Calculated properties

r2SCAN meta-GGA gives an O atom (bonded to 1 In, 1 Ga and 2 Zn; 3.77 Å from the defect) at an O vacancy holding one H (charge -1; as H on metal; the missing O was bonded to 1 In, 1 Ga and 2 Zn; nearest metals Ga at 1.9 Å, In at 2.2 Å, Zn at 2.2 Å, Zn at 2.7 Å and Zn at 3.6 Å) in amorphous InGaZnO₄ generated with a cooling rate of 270 K/ps (remark: not checked against measurements; a learned potential made the glass; it may ionize in a larger cell; metals trap two of the electrons, and in HSE06 such forms are almost never as stable as charge +1; without the cell's charged background, about 0.2 eV higher per unit of positive charge; with the core hole its sign may differ) an initial-state O 1s binding energy relative to the average for oxygen in the defect-free film of 0.16 eV and an initial-state chemical shift of the O 1s XPS binding energy from the same atom's defect-free value of -0.01 eV.